Q: What does PET-OMAD-S (machine-learned potential) give for Zn3Au2Sc3 (No. 189)?
A: The bulk modulus is 91 GPa.

Q: What does PBEsol on HSE06 bands + SOC give for TiSi2C3 (No. 156) (under 20 GPa) (remark: doubtful)?
A: The hole mobility at 300 K (in the basal plane) is 226.8 cm²/(V s).

Task: estimate the PBEsol result for NbSc2NaO6 (No. 146).
Answer: static dielectric constant 19

Task: estimate the PET-MAD-S 1.6 (machine-learned potential) result for Zn3La2Sr (No. 123).
Answer: bulk modulus 38 GPa

Task: estimate the PBEsol result for Ag2CaGeSi (No. 107).
Answer: formation energy -0.4 eV/atom

Q: What does PBEsol give for Cu4MgP2 (No. 136)?
A: The volume is 13 Å³/atom.

Q: What does r2SCAN+D3(BJ) give for CuScW2O8 (C2/c)?
A: The formation energy is -2.4 eV/atom.

Task: estimate the HSE06 result for Mo3Nb (No. 123).
Answer: volume 16 Å³/atom

Task: estimate the rMS-RPBEl result for InAg2Hf (No. 216).
Answer: density of states within about 0.2 eV of the Fermi level 0.481 states/eV per atom and mean Fermi velocity 5.101 10⁵ m/s

Task: estimate the MACE-MPA-0 (machine-learned potential) result for Co2GaGe (Fm-3m) (+4.5% biaxial strain in the (001) plane) (remark: without LO-TO splitting).
Answer: highest zone-center phonon frequency 209 cm-1

Q: What does BLYP give for Al2InNAs2 (No. 44)?
A: The density of states within about 0.2 eV of the Fermi level is 0.019 states/eV per atom.

Q: What does r2SCAN give for CoVZr (No. 74) (remark: doubtful: the cell and its end members may not have kept one structure)?
A: The energy of mixing from V2Co and Zr2Co in the I4/mcm structure is -69.79 meV/atom.